Task: estimate the r2SCAN meta-GGA result for diffusion of Ge along the Σ9 (221)[1-10] symmetric tilt grain boundary of fcc Al (remark: this method missed its lab check).
Answer: migration barrier of the pair of substitutional Ge and a vacancy on Al sites (along [1-10]) 0.41 eV, migration barrier of the pair of substitutional Ge and a vacancy on Al sites (along [11-4]) 0.57 eV, migration barrier of the Ge interstitial or interstitialcy (along [1-10]) 0.43 eV and migration barrier of the Ge interstitial or interstitialcy (along [11-4]) 0.79 eV